Computed values

gaseous SiH3(iPr-amd)⁻, doublet, anion of: (N,N'-diisopropylacetamidinato)silane by ωB97X-D3(BJ) (remark: the ion is at best metastable) -> highest Hirshfeld spin population on one lone H on the central Si 0.01, Hirshfeld spin population on the N,N'-diisopropylacetamidinato ligand 0.95
gaseous SiH3(OPh)⁻, doublet, anion of: (phenoxy)silane by ωB97X-D3(BJ) (remark: the ion is at best metastable) -> highest Hirshfeld spin population on one lone H on the central Si 0.14, Hirshfeld spin population on the phenoxo ligand 0.18